DFT results

monoclinic hafnia, (Si_Hf–Si_Hf) defect complex, net spin 0 μB at charge -2 and 1 μB at charge -3, in a metastable form at charge -2
functional: DD-r2SCAN
remark: a lower electronic state was found; one charge is never the lowest (negative U); the pair isn't bound at some charges; one vibration describes it poorly; from an extrapolated curve; such barriers missed their lab check, and real ones can be far lower
classical capture barrier from the configuration-coordinate curves (electron capture at charge -2): 1.06 eV
Marcus capture barrier (electron capture at charge -2): 0.41 eV